First-principles data

CaAgMo2O8 in P21 was studied in r2SCAN+U, where its density equals 5.02 g/cm³ and its energy above competing phases equals 44 meV/atom.

Ni3MoO6 in R3 was studied in r2SCAN+U, where its density equals 5.96 g/cm³ and its energy above competing phases equals 66 meV/atom.

Rb2GeBr4 in Pnma was studied in DFT-r2SCAN, where its density equals 3.65 g/cm³ and its cohesive energy equals 2.94 eV/atom.

monoclinic TaIr4Si in P21/m, No. 11 was studied in DFT-r2SCAN, where its density equals 18.59 g/cm³, its energy above competing phases equals 101 meV/atom, its cohesive energy equals 7.50 eV/atom and its states at Fermi level equals 0.37 per eV per atom.